Simulation summary

SrZnAsH (R-3m, No. 166); DFT-PBEsol; heat of formation: -0.70 eV/atom
Ni3Ag6In2 (C2/m, No. 12); DFT-r2SCAN; heat of formation: 0.11 eV/atom